DFT results

K2Mn3V2O11C (space group P63/m)
functional: r2SCAN+U
occupation n_3p per K atom: 6.0
centre of gravity of the occupied K 3p states with respect to the top of the valence band: -12.53 eV
occupation n_3d per Mn atom: 5.1
centre of gravity of the occupied Mn 3d states with respect to the top of the valence band: -2.49 eV
occupation n_3d per V atom: 2.9
centre of gravity of the occupied V 3d states with respect to the top of the valence band: -4.41 eV

Pt5Mg2B (space group I4mm)
functional: DFT-r2SCAN
occupation n_5d per Pt atom: 9.1
centroid of the occupied Pt 5d PDOS (EF = 0): -3.43 eV
occupation n_2p per B atom: 2.5
centroid of the occupied B 2p PDOS (EF = 0): -5.38 eV

Cu2Fe3SnP6O24 (space group P1)
functional: r2SCAN+U
occupation n_5p per Sn atom: 0.9
centre of gravity of the occupied Sn 5p states with respect to the top of the valence band: -5.91 eV
occupation n_3p per P atom: 1.0
centre of gravity of the occupied P 3p states with respect to the top of the valence band: -5.12 eV
occupation n_2p per O atom: 5.1
centre of gravity of the occupied O 2p states with respect to the top of the valence band: -2.94 eV

AuFeZr4 (space group P4/mcc)
functional: DFT-r2SCAN
occupation n_4d per Zr atom: 3.1
centroid of the occupied Zr 4d PDOS (EF = 0): -1.51 eV
occupation n_3d per Fe atom: 6.9
centroid of the occupied Fe 3d PDOS (EF = 0): -1.93 eV
occupation n_5d per Au atom: 9.5
centroid of the occupied Au 5d PDOS (EF = 0): -5.57 eV